Simulation summary

elementary step *Al(CH₃)₃F + *PtF₅ → *Al(CH₃)₂F + *Pt(CH₃)F₅ on the Pt(111) surface / harmonic transition-state theory on rev-vdW-DF2 (remark: this method missed its lab check on barriers; a bond is so stretched that an adsorbate may be little more than its pieces; only an estimate, as no saddle converged) / log10(k_rev/s⁻¹) at 300 °C, per site at unit coverages -3.4
dissociation of adsorbed SiBr₃N(CH₃)₂ into adsorbed SiBr₂N(CH₃)₂ and Br on Mo/Si-terminated tetragonal MoSi₂(110) / harmonic transition-state theory on optB88-vdW//rev-vdW-DF2 (remark: the same calculation in rev-vdW-DF2 missed its lab check on barriers; further bonds break past the saddle) / log10(k_rev/s⁻¹) at 300 °C, per site at unit coverages 5.6 / log10 of the reaction probability per gas-surface collision at 300 °C 0.0
Ru(CH₃C(O)CHC(CH₂)O)(acac)2* → Ru(acac)2* + CH₃C(O)CHC(CH₂)O* at the ruthenium (101̄1) surface, acac: acetylacetonate / harmonic transition-state theory on optB88-vdW//rev-vdW-DF2 (remark: the same calculation in rev-vdW-DF2 missed its lab check on barriers) / log10(k_rev/s⁻¹) at 300 °C, per site at unit coverages -0.6
reaction Si2H6* → 2 SiH3* on Ni/Si-terminated NiSi(111) precovered with 1.9 Me-amd per nm², 1.54 nm² cell, Me-amd: N,N'-dimethylacetamidinate / harmonic transition-state theory on optB88-vdW//rev-vdW-DF2 (remark: the same calculation in rev-vdW-DF2 missed its lab check on clean surfaces' barriers; the layer rearranges into a higher form than its reference, and a lower one may exist; the search may have missed a lower arrangement of the layer; the barrier may be far too high, as the top wasn't joined to the reactant; getting through the layer probably has a higher barrier; no saddle, as the path falls straight to the products) / log10(k_rev/s⁻¹) at 300 °C, per site at unit coverages -2.9
N₂H₄* → 2 NH₂* on Cp-precovered Ir(111) (1.9 Cp/nm²), slab area 1.61 × 10⁻¹⁴ cm² per cell / harmonic transition-state theory on optB88-vdW//rev-vdW-DF2 (remark: the same calculation in rev-vdW-DF2 missed its lab check on clean surfaces' barriers; the layer rearranges into a lower form than its reference; the layer has a lower arrangement that the search missed) / log10(k_rev/s⁻¹) at 300 °C, per site at unit coverages 2.1
dissociation of adsorbed SiH₄ into SiH₃* and H* on the Ru/Si-terminated (110) surface of CsCl-type RuSi at a Cl precoverage of 8.2 nm⁻², slab area 0.97 × 10⁻¹⁴ cm² per cell / harmonic transition-state theory on optB88-vdW//rev-vdW-DF2 (remark: the same calculation in rev-vdW-DF2 missed its lab check on clean surfaces' barriers; the surface itself rearranges; the layer rearranges into a lower form than its reference; the layer has a lower arrangement that the search missed; the layer rearranges into a higher form than its reference, and a lower one may exist; the search may have missed a lower arrangement of the layer) / log10(k_rev/s⁻¹) at 300 °C, per site at unit coverages 11.9
Si₂H₆* → SiH₃SiH₂* + H* on the Si-terminated NiSi₂(111) surface with 1.7 PF₃/nm² preadsorbed, slab area 1.15 × 10⁻¹⁴ cm² per cell / harmonic transition-state theory on r2SCAN+rVV10//rev-vdW-DF2 (remark: the same calculation in rev-vdW-DF2 missed its lab check on clean surfaces' barriers; an adsorbed state may be short-lived) / log10(k_rev/s⁻¹) at 300 °C, per site at unit coverages -0.9
WO₂* → WO* + O* on Si-terminated tetragonal WSi₂(112) with 12.1 O/nm² preadsorbed, slab area 1.24 × 10⁻¹⁴ cm² per cell / harmonic transition-state theory on r2SCAN+rVV10//rev-vdW-DF2 (remark: the same calculation in rev-vdW-DF2 missed its lab check on clean surfaces' barriers; the surface itself rearranges; the layer rearranges into a higher form than its reference, and a lower one may exist; may include a further rebuilding of the surface; no saddle, and the path may rise further) / log10(k_rev/s⁻¹) at 300 °C, per site at unit coverages 7.6